DFT results

LC-ωPBE predicts that monoclinic CoAs2 (uniaxially strained by +1% along [010]) has a computed electronic band gap of 3.86 eV. When unstrained CoAs2 (P21/c) is measured, the band gap is 0.35 eV (thermal gap, approximate).

HSE06 hybrid DFT gives LiAgS in F-43m, No. 216 (same cell size and shape as LiAgSe) a computed electronic band gap of 1.47 eV.

revTPSS gives t-HfO2 ((100) plane strained biaxially by +2.4%) a computed electronic band gap of 4.58 eV. In the lab, unstrained HfO2 (phase not stated) shows a band gap of 5.65 eV (300 K).

HSE06 hybrid DFT gives MgYNi2Bi2 in P-3m1, No. 164 a computed electronic band gap of 0.00 eV.

HSE06+D3 gives CH4 in I-43m (at 0.5 GPa) a computed electronic band gap of 9.59 eV.

HSE06 hybrid DFT predicts that TaNb2Ge6 in C222 has a computed electronic band gap of 0.00 eV.

revTPSS gives Sr6S5 in C2/m, No. 12 a computed electronic band gap of 0.17 eV.

AM05 predicts that InGaAl2O6 in R-3, No. 148 (uniaxial strain ∥ [0001]: +1%, transverse dimensions constant) has a computed electronic band gap of 3.17 eV.

DFT (PBEsol) predicts that δ-Al3Ni2 (uniaxially strained by -2% along [11-20]) has a computed electronic band gap of 0.00 eV.

MS1 gives Ti3VC2Ga2 in P3m1, No. 156 a computed electronic band gap of 0.00 eV.

DFT (PBEsol) gives HgBe4S5 in I-4m2 (-3% uniaxial strain along [110]) a computed electronic band gap of 2.00 eV.

GFN1-xTB (tight binding) gives SnSi4C5 in R3m, No. 160 a computed electronic band gap of 1.64 eV.

HSE06 hybrid DFT gives SrTiP2O8 in C2/m, No. 12 a computed electronic band gap of 4.35 eV. Measurements on SrTiP2O8 (phase not stated) find an optical gap of 3.6 eV (UV absorption edge, UV-Vis absorption).

WC predicts that Ta4Cr in R-3m, No. 166 has a computed electronic band gap of 0.00 eV.

HSE06 hybrid DFT predicts that CoCuAl4 in R-3m has a computed electronic band gap of 0.00 eV.

r2SCAN+D3(BJ) gives AgCuTl2S4 in I-42m, No. 121 (+3.6% biaxial strain parallel to (001), zero out-of-plane strain) a computed electronic band gap of 0.00 eV.

HSEsol gives SrMg2Ag3 in P6/mmm, No. 191 a computed electronic band gap of 0.00 eV.

DSH predicts that Cd2Br3Cl3 in C2 has a computed electronic band gap of 5.64 eV.

HSE06 hybrid DFT gives FeGa2Te4 in P-42m (-3.6% uniaxial strain along [001], other dimensions held) (remark: not the ground state) a computed electronic band gap of 0.87 eV.

HISS gives Co2ZnGe in Cmmm, No. 65 a computed electronic band gap of 0.00 eV.

LDA (VWN) predicts that RbKNaSb in P6_3mc, No. 186 has a computed electronic band gap of 0.24 eV.

HSE06 hybrid DFT predicts that Cs2Na3LiAs2 in Pm has a computed electronic band gap of 0.85 eV.

HSE06 hybrid DFT gives Ti4CN2 in I-4m2 a computed electronic band gap of 0.00 eV.

HISS gives Y2AlN3 in Immm a computed electronic band gap of 2.19 eV.

RS-DDH predicts that BaScAgS2Se in Cmcm has a computed electronic band gap of 2.06 eV.

r2SCAN meta-GGA predicts that NaLi3Be2S4 in Cm (at 2 GPa) has a computed electronic band gap of 4.63 eV.

BLYP predicts that post-perovskite CaSnO3 (uniaxial strain ∥ [100]: +2%, transverse dimensions constant) has a computed electronic band gap of 2.47 eV. In the lab, unstrained CaSnO3 (orthorhombic perovskite) shows a band gap of 4.4 eV.

HSE06 hybrid DFT gives Fr2Au6Se3S in Cm, No. 8 a computed electronic band gap of 2.47 eV.

TASK gives Mo a computed electronic band gap of 0.00 eV. As measured, it has a band gap of 0 eV (a metal, no gap).

rev-vdW-DF2 predicts that LaRhTe in F-43m, No. 216 has a computed electronic band gap of 0.65 eV.

HSE06+D3(BJ) predicts that BiSbSSe2 in P3m1, No. 156 (same cell size and shape as InSbSSe2) has a computed electronic band gap of 0.19 eV.

GW (G₀W₀@r2SCAN) gives Al2NP in Pmn2_1, No. 31 ((001) plane strained biaxially by -1.5%) a computed electronic band gap of 1.44 eV.